formula	functional	remark	reaction threshold energy from thermochemistry at 0 K [eV]
InI⁻ formation by electron attachment to gas-phase InClI with loss of a neutral chlorine atom	PBE0-D3(BJ)//ωB97X-D3(BJ)	not checked against measurements	1.36
gas-phase dissociative electron attachment e⁻ + SiMe3(nPr) → SiMe2(nPr)⁻ + CH3	CCSD(T)//ωB97X-D3(BJ)	not checked against measurements	2.94